Computed values

PBEsol run on Y₃CuAg₂In₃ (P-62m) finished: density = 7.60 g/cm³, states at Fermi level = 0.41 per eV per atom
r2SCAN+D4 run on ThZrIr₂Sb₂ (Pmn2₁) finished: density = 11.38 g/cm³
LDA run on Cs₃BaH₅ (P-3m1) finished: density = 4.13 g/cm³
vdW-DF3-opt2 run on KAs4O6Cl (P6/mmm) finished: density = 3.68 g/cm³, energy above competing phases = -11 meV/atom
r2SCAN run on ThAu₂Hg (Cmcm) finished: density = 15.24 g/cm³, cohesive energy = 3.92 eV/atom, states at Fermi level = 0.458 per eV per atom
optB86b-vdW run on NdTe₂Se (Cmcm) finished: density = 6.87 g/cm³, energy above competing phases = -25 meV/atom, states at Fermi level = 0.18 per eV per atom
r2SCAN+rVV10 run on Ca₂ZnN₂ (I4/mmm) finished: density = 3.65 g/cm³, energy above competing phases = -113 meV/atom, cohesive energy = 4.05 eV/atom
r2SCAN run on tricalcium dinitride (Ca₃N₂) (P-3m1) finished: density = 2.87 g/cm³, cohesive energy = 4.03 eV/atom; vs observed: Ca3N2 (cubic, Ia-3): density = 2.63 g/cm³ (X-ray)
r2SCAN run on AcPtIn (P-62m) finished: density = 11.54 g/cm³, energy above competing phases = -33 meV/atom, cohesive energy = 4.91 eV/atom, states at Fermi level = 0.78 per eV per atom
r2SCAN+rVV10 run on ThPb₄Bi (Cmcm) finished: density = 11.42 g/cm³, energy above competing phases = 76 meV/atom, cohesive energy = 3.77 eV/atom, states at Fermi level = 0.55 per eV per atom
r2SCAN+rVV10 run on half-Heusler LiAlSi finished: density = 2.00 g/cm³, energy above competing phases = -96 meV/atom, cohesive energy = 3.64 eV/atom
r2SCAN run on Pt₃In₂ (R-3m) finished: density = 14.31 g/cm³, energy above competing phases = 11 meV/atom, cohesive energy = 4.94 eV/atom, states at Fermi level = 0.29 per eV per atom
r2SCAN+rVV10 run on NiAs-type MgSe (P63/mmc) finished: density = 4.21 g/cm³, energy above competing phases = 13 meV/atom, cohesive energy = 3.72 eV/atom; vs observed: MgSe (phase not stated): cohesive energy = 662 kJ/mol (heats of formation); MgSe (rock salt, Fm-3m): density = 4.21 g/cm³
r2SCAN+rVV10 run on K₂MgCl₄ (I4/mmm) finished: density = 2.18 g/cm³, energy above competing phases = 14 meV/atom, cohesive energy = 3.55 eV/atom
r2SCAN run on W12ZnC11 (P-6m2) finished: density = 15.34 g/cm³, energy above competing phases = 28 meV/atom, cohesive energy = 7.67 eV/atom, states at Fermi level = 0.15 per eV per atom
r2SCAN+rVV10 run on LaTeCl (Pmmn) finished: density = 4.49 g/cm³, energy above competing phases = 174 meV/atom, cohesive energy = 4.87 eV/atom
r2SCAN run on La₂Th₃N₄ (R-3m) finished: density = 9.35 g/cm³, energy above competing phases = 35 meV/atom, cohesive energy = 6.47 eV/atom, states at Fermi level = 0.55 per eV per atom
r2SCAN run on Hf₅GaSn₃ (P6₃/mcm) finished: density = 11.77 g/cm³, energy above competing phases = -57 meV/atom, cohesive energy = 5.47 eV/atom, states at Fermi level = 0.53 per eV per atom
vdW-DF-cx run on GaTeCl (Pnnm) finished: density = 4.52 g/cm³, energy above competing phases = -40 meV/atom; vs observed: GaTeCl (phase not stated): density = 4.17 g/cm³
r2SCAN run on K₂PtS₂ (Immm) finished: density = 4.64 g/cm³, energy above competing phases = -107 meV/atom, cohesive energy = 3.78 eV/atom
r2SCAN+rVV10 run on BaSrCu₄Se₄ (Pmn2₁) finished: density = 6.38 g/cm³, energy above competing phases = 19 meV/atom, cohesive energy = 4.19 eV/atom
r2SCAN run on La₃Cu₂Si₄ (P-62m) finished: density = 5.64 g/cm³, energy above competing phases = -6 meV/atom, cohesive energy = 5.02 eV/atom, states at Fermi level = 0.35 per eV per atom
r2SCAN run on rubidium hydroxide (RbOH) (Cmc2₁) finished: density = 3.61 g/cm³, energy above competing phases = -193 meV/atom, cohesive energy = 3.37 eV/atom; vs observed: RbOH (P21/m): density = 3.202 g/cm³ (284 K)
r2SCAN run on Ca₂Ir₂Si (C2/c) finished: density = 8.11 g/cm³, energy above competing phases = -87 meV/atom, cohesive energy = 5.42 eV/atom, states at Fermi level = 0.23 per eV per atom